Simulation summary

Task: estimate the r2SCAN+D3(BJ)-ATM result for substitutional Ge on the As site in AsSbSnSr$_2$ (space group P-1) (1-in-6 replacement) (remark: doubtful: it includes the strain energy of another functional's geometry).
Answer: substitutional energy 2.07 eV

Task: estimate the r2SCAN result for neutral antisite Ga on the Sc sublattice in GaIn$_3$N$_6$Sc$_2$ (space group C2/m) (supercell of 36 atoms) (remark: doubtful: the cells may differ in a second way, such as a distortion that only some of them made, so their differences needn't come from the stated change).
Answer: maximum host-atom displacement 0.250 angstrom

Q: What does MACE-MPA-0 (machine-learned potential) give for the (10-10) surface of UCoSn (space group P-62m) (6.0 Å film)?
A: The γ$_{surf}$ is 1.49 J/m².

Q: What does LDA give for SrReF6 (space group Fm-3m) (remark: doubtful)?
A: The electron band mass is 3.50 m_e.